First-principles data

According to r2SCAN with spin-orbit coupling, rhombohedral TlSbS2 (R3) has a r2SCAN Rashba coefficient αR at the CBM of 0.43 eV Å, a r²SCAN single-axis weight of the spin polarisation at the bottom of the conduction band of 49 %, an overall single-axis fraction of the CBM spin texture (r2SCAN) of 49 % and a valley splitting at the valence band maximum (r2SCAN) of 0.000 meV.
According to r2SCAN with spin-orbit coupling, Ge3Se2Br2 (P21) has a r2SCAN Rashba coefficient αR at the CBM of 0.14 eV Å, a r²SCAN single-axis weight of the spin polarisation at the bottom of the conduction band of 60 %, an overall single-axis fraction of the CBM spin texture (r2SCAN) of 60 % and a valley splitting at the valence band maximum (r2SCAN) of 0.000 meV.